DFT results

When Mg4ZnSSe4 in R3m is calculated with DFT (r2SCAN), the effective mass of electrons is 0.20 m₀.